Calculated properties

DFT (PBEsol) gives a 2D form of ordered Hf0.5Zr0.5STe0.5Se0.5 (remark: doubtful: it includes the strain energy of another functional's geometry) a mixing energy relative to isostructural HfZrS2Se2 and HfZrS2Te2 sheets of 4.252 meV/atom.